{"formula": "gas-phase oxidative addition Ru(PhEt) + H2S → RuH(PhEt)(SH)", "case": "PhEt: ethylbenzene", "xc": "ωB97X-V", "net charge on the Ru atom in reactant 1 by Hirshfeld partitioning [e]": 0.20}
{"formula": "gas-phase oxidative addition Ru(Me-amd)2(CO) + SiH2Cl2 → RuH(Me-amd)2(SiHCl2)(CO)", "case": "Me-amd: N,N'-dimethylacetamidinate", "xc": "ωB97X-D3(BJ)", "net charge on the Ru atom in reactant 1 by Hirshfeld partitioning [e]": 0.47, "r(Si-H) for the reacting bond of reactant 2 [Å]": 1.47, "MBO of the reacting Si–H bond in reactant 2": 0.94, "Hirshfeld charge on Si in the second reactant [e]": 0.35}